Simulation summary

Compound & System & Theory & Remark & Lower bound on log10 of the ratio of uptake rates, Ru(0001) to SiOCH, at 150 °C & Upper limit of log10(R_Ru(0001)/R_SiOCH) for uptake at 150 °C \\
\hline
clean Ru(0001) vs. SiOCH modelled as methylated a-SiO$_{2}$ with 2.8 Si-CH$_{3}$/nm² and 1.4 OH/nm² & initial uptake of bis(ethylcyclopentadienyl)ruthenium after the inhibitor trimethylamine (100 Pa; a layer with a one-molecule gap in each cell wherever it stays), partial pressure of the precursor: 10 Pa & transition-state theory on optB88-vdW//r²SCAN+rVV10 (no better than guessing on published processes) & r2SCAN+rVV10 missed its lab check on sticking probabilities; first steps on ideal surfaces, not a film's selectivity; one patch of a glass that a learned potential made; the limits are for a further step that takes 1 s or no time; the slab may have a lower form; this approach missed its lab check on selectivity; uptake on Ru(0001) may be too high; uptake on SiOCH may be too high & 14.4 & 18.1 \\